crystal, system, theory, remark, result
amorphous InGaZnO4 of low density (5.24 g/cm³), "In atom (bonded to 5 O; 2.56 Å from the defect) at interstitial H (charge +1; as a hydroxyl; nearest metals In at 2.6 Å, Zn at 2.6 Å, Ga at 2.7 Å, In at 2.8 Å and Zn at 2.8 Å)", r2SCAN, "not checked against measurements; a learned potential made the glass; without the cell's charged background, about 0.2 eV higher per unit of positive charge; with the core hole its sign may differ", "initial-state ΔBE(In 1s) vs. the In mean in the defect-free film 0.07 eV; ΔEB(In 1s, initial state) with respect to the same site in the defect-free cell 0.32 eV"
hydroxylated (-111) face of monoclinic-phase HfO2 bearing 2.3 terminal and 2.3 bridging OH groups per square nanometer, "C atom (in C6H6N; bonded to H and 2 C; one of 5 alike) of the adsorbed product of the step OH* + aniline → NHPh* + H2O, surface coverage 0.76 nm⁻²", r2SCAN ΔSCF on r2SCAN+rVV10 geometries, "its lab check passed, but had no case like this; the product may have lower forms", C 1s XPS peak position on a binding-energy scale zeroed at the adsorbate-free surface's vacuum level and calibrated with one measured line 289.23 eV
H2O adsorbed on amorphous SiO2 with 2.1 OSiMe3 and 2.1 OH per nm², "non-dissociative adsorption, θ = 0.69 nm⁻²", r2SCAN+rVV10, "distant slab atoms move, so it may depend on the cell's size; one small patch, and a learned potential made the glass; the surface is metastable, as it has a lower form", adsorption-induced deformation energy of the surface 0.18 eV; adsorbate deformation energy 0.01 eV; E_int between the deformed adsorbate and surface -0.80 eV; nonlocal dispersion contribution to the adsorption energy -0.10 eV; change in zero-point energy upon adsorption 0.09 eV; ω_max of the adsorbate (harmonic) 3849 cm-1
CHC(O)O(a) → CO2(a) + CH(a) on the ruthenium (10-11) surface, -, r2SCAN+rVV10//rev-vdW-DF2, the same calculation in rev-vdW-DF2 missed its lab check, "intrinsic activation energy of the surface step, from the adsorbed reactant 0.54 eV"